Cr2WP3 (space group P-6m2, hexagonal), Nb at the Cr position, 1/8 substitution by DFT-PBEsol → ΔE_sub -0.46 eV
GeS, sheet by DFT-PBE → valence band maximum below the vacuum level 4.35 eV
K5CuSb2 (space group R-3m), Ge substituting for Sb, under +1.2% of biaxial strain in the (0001) plane (on the ordered crystal's own axes), 1 in 8 by DFT-PBEsol → ΔE_sub 1.84 eV
rock-salt TiN (space group Fm-3m), (001) surface, 6.4 Å film by DFT (LDA) → theoretical band gap 0.00 eV [lab value: bulk TiN (rock-salt (B1), Fm-3m): band gap = 0 eV (a metal, no gap)]